First-principles data

Calculations on the reaction Al(CH3CH(CH2)CH3)3* → Al(CH3CH(CH2)CH3)2* + CH3CH(CH2)CH3* on Al/Ni-terminated NiAl(110) precovered with 12.2 Al per nm² (1.64 nm² cell) with harmonic transition-state theory on RPBE//rev-vdW-DF2 (remark: may be too fast, as any rise to the separated fragments isn't counted; the reactant is unbound in this method, so this means little) yield a log10(k_f/s⁻¹) at 200 °C of 12.5, a log10(k_f/s⁻¹) at 300 °C of 12.6 and a log10(k_f/s⁻¹) at 400 °C of 12.6.
Calculations on the surface reaction Al(CH₃)₂F_ads → Al(CH₃)F_ads + CH₃_ads at the Al/Rh-terminated (110) surface of RhAl with harmonic transition-state theory on RPBE//rev-vdW-DF2 yield a log10(k_f/s⁻¹) at 200 °C of 12.5, a log10(k_f/s⁻¹) at 300 °C of 12.5, a log10(k_f/s⁻¹) at 400 °C of 12.6, a log₁₀(k_−1/s⁻¹), reverse step, per site with θ = 1 for each reacting adsorbate, T = 300 °C of 10.6 and a reactive sticking coefficient at 300 °C (log10) of -0.3.
With harmonic transition-state theory on r2SCAN+rVV10//rev-vdW-DF2, we obtain for the reaction RuO(hfac)* → Ru(hfac)* + O* on Ru(0001) (hfac: hexafluoroacetylacetonate) (remark: the same calculation in rev-vdW-DF2 missed its lab check on barriers) a log10(k_f/s⁻¹) at 200 °C of 8.4, a log10(k_f/s⁻¹) at 300 °C of 9.1, a log10(k_f/s⁻¹) at 400 °C of 9.6 and a log₁₀(k_−1/s⁻¹), reverse step, per site with θ = 1 for each reacting adsorbate, T = 300 °C of 6.1.
With harmonic transition-state theory on rev-vdW-DF2, we obtain for cyclo[C(CH₂CH₃)CHCH(O)CHCHCH]* → cyclo[C(CHCH₃)CHCH(O)CHCHCH]* + H* on Mo(111) (remark: this method missed its lab check on barriers) a log10(k_f/s⁻¹) at 200 °C of 11.6, a log10(k_f/s⁻¹) at 300 °C of 11.8, a log10(k_f/s⁻¹) at 400 °C of 12.0 and a log₁₀(k_−1/s⁻¹), reverse step, per site with θ = 1 for each reacting adsorbate, T = 300 °C of 7.6.
With harmonic transition-state theory on RPBE//rev-vdW-DF2, we obtain for the surface reaction CH₃CHCH(ads) → CH₃CCH(ads) + H(ads) on C49-TiSi₂(021) with Si termination (lattice parameters a < c < b) a log10(k_f/s⁻¹) at 200 °C of 1.5, a log10(k_f/s⁻¹) at 300 °C of 3.4, a log10(k_f/s⁻¹) at 400 °C of 4.8 and a log₁₀(k_−1/s⁻¹), reverse step, per site with θ = 1 for each reacting adsorbate, T = 300 °C of 6.2.
With harmonic transition-state theory on optB88-vdW//rev-vdW-DF2, we obtain for Ir(CH₂CHCH)_ads → Ir_ads + CH₂CHCH_ads on iridium (211) (remark: the same calculation in rev-vdW-DF2 missed its lab check on barriers) a log10(k_f/s⁻¹) at 200 °C of 5.1, a log10(k_f/s⁻¹) at 300 °C of 6.5, a log10(k_f/s⁻¹) at 400 °C of 7.5 and a log₁₀(k_−1/s⁻¹), reverse step, per site with θ = 1 for each reacting adsorbate, T = 300 °C of 7.3.
With harmonic transition-state theory on r2SCAN+rVV10//rev-vdW-DF2, we obtain for the reaction CNH2* → CNH* + H* on Si-terminated NbSi2(10-12) (remark: the same calculation in rev-vdW-DF2 missed its lab check on barriers; the surface itself rearranges) a log10(k_f/s⁻¹) at 200 °C of 3.9, a log10(k_f/s⁻¹) at 300 °C of 5.6, a log10(k_f/s⁻¹) at 400 °C of 6.8 and a log₁₀(k_−1/s⁻¹), reverse step, per site with θ = 1 for each reacting adsorbate, T = 300 °C of 0.3.
With harmonic transition-state theory on r2SCAN+rVV10//rev-vdW-DF2, we obtain for cleavage of oxygen from surface-bound MoOBr₄, with MoBr₄ and O both staying adsorbed, on tetragonal MoSi₂(112) terminated by silicon (remark: the same calculation in rev-vdW-DF2 missed its lab check on barriers; the surface itself rearranges; a lower path, on which other bonds change too, may exist; only an estimate, as no saddle converged) a log10(k_f/s⁻¹) at 200 °C of 8.9, a log10(k_f/s⁻¹) at 300 °C of 9.5 and a log10(k_f/s⁻¹) at 400 °C of 9.9.
With harmonic transition-state theory on RPBE//rev-vdW-DF2, we obtain for the reaction Rh(C2H4)2(Cp)* → Rh(C2H4)(Cp)* + C2H4* on Rh(111) (remark: a lower path, on which other bonds change too, may exist; the reactant is unbound in this method, so this means little) a log10(k_f/s⁻¹) at 200 °C of -2.1, a log10(k_f/s⁻¹) at 300 °C of 0.5 and a log10(k_f/s⁻¹) at 400 °C of 2.4.
Calculations on the reaction Ti(CH3NCH2)(N(CH3)2)2(Cp)* → Ti(N(CH3)2)2(Cp)* + CH3NCH2* on Al-terminated Al3Ti(110) with harmonic transition-state theory on optB88-vdW//rev-vdW-DF2 (remark: the same calculation in rev-vdW-DF2 missed its lab check on barriers) yield a log10(k_f/s⁻¹) at 200 °C of 6.7, a log10(k_f/s⁻¹) at 300 °C of 7.7, a log10(k_f/s⁻¹) at 400 °C of 8.4 and a log₁₀(k_−1/s⁻¹), reverse step, per site with θ = 1 for each reacting adsorbate, T = 300 °C of -0.7.
With harmonic transition-state theory on optB88-vdW//rev-vdW-DF2, we obtain for dissociation of adsorbed CNH into CN* and H* on Si-terminated Mo₃Si(110) (remark: the same calculation in rev-vdW-DF2 missed its lab check on barriers) a log10(k_f/s⁻¹) at 200 °C of 3.1, a log10(k_f/s⁻¹) at 300 °C of 4.6, a log10(k_f/s⁻¹) at 400 °C of 5.6 and a log₁₀(k_−1/s⁻¹), reverse step, per site with θ = 1 for each reacting adsorbate, T = 300 °C of 9.6.
Calculations on the conversion of Al(N(CH₃)₂)2 and TaBr₅ into Al(N(CH₃)₂)2Br and TaBr₄ (all adsorbed) on the aluminum-terminated (110) face of Al₃Ta with harmonic transition-state theory on r2SCAN+rVV10//rev-vdW-DF2 (remark: the same calculation in rev-vdW-DF2 missed its lab check on barriers; only an estimate, as no saddle converged; further bonds break past the saddle) yield a log10 of the forward rate constant in site⁻¹ s⁻¹ at 200 °C and unit coverages of 9.5, a log10 of the forward rate constant in site⁻¹ s⁻¹ at 300 °C and unit coverages of 10.0, a log10 of the forward rate constant in site⁻¹ s⁻¹ at 400 °C and unit coverages of 10.4 and a log₁₀(k_−1/s⁻¹), reverse step, per site with θ = 1 for each reacting adsorbate, T = 300 °C of -3.7.
Calculations on the reaction cod* → cyclo[CH2CH2CHCHCH2CHCHCH]* + H* on Al-terminated θ-CuAl2(001) (cod: 1,5-cyclooctadiene) with harmonic transition-state theory on r2SCAN+rVV10//rev-vdW-DF2 (remark: the same calculation in rev-vdW-DF2 missed its lab check on barriers) yield a log10(k_f/s⁻¹) at 200 °C of -1.3, a log10(k_f/s⁻¹) at 300 °C of 1.1, a log10(k_f/s⁻¹) at 400 °C of 2.7, a log₁₀(k_−1/s⁻¹), reverse step, per site with θ = 1 for each reacting adsorbate, T = 300 °C of 3.9 and a reactive sticking coefficient at 300 °C (log10) of -4.0.
With harmonic transition-state theory on RPBE//rev-vdW-DF2, we obtain for the reaction SiH₂Cl(a) → SiH₂(a) + Cl(a) on IrSi(011), Si termination, b < a < c axis convention a log10(k_f/s⁻¹) at 200 °C of 11.0, a log10(k_f/s⁻¹) at 300 °C of 11.4, a log10(k_f/s⁻¹) at 400 °C of 11.6 and a log₁₀(k_−1/s⁻¹), reverse step, per site with θ = 1 for each reacting adsorbate, T = 300 °C of 8.2.